Simulation summary

HfCl4 adsorbed on GaN(0001) with 75% of the surface Ga atoms bearing OH and 25% bearing H2O (1.05 nm² periodic slab model) was studied in r2SCAN+rVV10 (remark: includes a surface proton's move; the polar slab has an unscreened field; the slab has a lower form), where its shortest distance from the molecule's Hf to the surface's O equals 2.14 Å, its shortest distance from the molecule's Cl to the surface's H equals 1.99 Å, its elongation of the molecule's most stretched Hf-Cl bond on adsorption equals 16 % and its net Bader charge of the adsorbed molecule equals -0.07 e. (cyclopentadienyl)tris(dimethylamido)hafnium adsorbed on hydroxylated hexagonal La2O3(0001) (10.0 OH/nm²) (1.20 nm² periodic slab model) was studied in r2SCAN+rVV10 (remark: includes a rearrangement of the surface; the slab has a lower form; the surface has many forms, and lower ones may exist), where its shortest distance from the molecule's Hf to the surface's O equals 2.16 Å, its shortest distance from the molecule's N to the surface's H equals 1.77 Å, its elongation of the molecule's most stretched Hf-N bond on adsorption equals 8 % and its net Bader charge of the adsorbed molecule equals -0.05 e.